Task: estimate the r²SCAN + SOC result for LiSn [P2/m] (structure optimized with r2SCAN, axes chosen so that c > a > b).
Answer: mean Fermi velocity 11.7 ×10⁵ m/s